Simulation summary

Zn2InPN4 (space group Pmn21) by strained cells' stresses (r2SCAN) → input longitudinal modulus for the AMSET calculation 299 GPa
tetragonal HgIn4P4S (space group No. 82), temperature: 900, bands: hse06, carriers: holes, doping: 19 by strained cells' stresses (r2SCAN) → input longitudinal modulus for the AMSET calculation 104 GPa
monoclinic Se6SiSn2 (space group No. 15) by strained cells' stresses (r2SCAN+rVV10) → input longitudinal modulus for the AMSET calculation 31 GPa
rhombohedral Br3RhTe6 (space group No. 167) by strained cells' stresses (r2SCAN+rVV10) → input longitudinal modulus for the AMSET calculation 36 GPa
monoclinic AsP3Si2Zn2 (space group No. 5), temperature: 600, bands: hse06, carriers: holes, doping: 19 by strained cells' stresses (r2SCAN) → input longitudinal modulus for the AMSET calculation 165 GPa
tetragonal Ge2O7Sr3 (space group No. 139) by strained cells' stresses (r2SCAN+rVV10) → input longitudinal modulus for the AMSET calculation 288 GPa
rhombohedral Bi2CaSe4 (space group No. 166), temperature: 900, bands: hse06, carriers: electrons, doping: 19 by strained cells' stresses (r2SCAN+rVV10) → input longitudinal modulus for the AMSET calculation 66 GPa
monoclinic S3SbSc (space group No. 11) by strained cells' stresses (r2SCAN+rVV10) → input longitudinal modulus for the AMSET calculation 62 GPa
tetragonal AgBe2GaTe4 (space group No. 121) by strained cells' stresses (r2SCAN+rVV10) → input longitudinal modulus for the AMSET calculation 91 GPa
hexagonal PSr (space group No. 189) by strained cells' stresses (r2SCAN) → input longitudinal modulus for the AMSET calculation 87 GPa
alpha-Al4C4Si by strained cells' stresses (r2SCAN+rVV10) → input longitudinal modulus for the AMSET calculation 362 GPa
tetragonal AgBa2InO4 (space group No. 127), temperature: 600, bands: hse06, carriers: holes, doping: 19 by strained cells' stresses (r2SCAN) → input longitudinal modulus for the AMSET calculation 116 GPa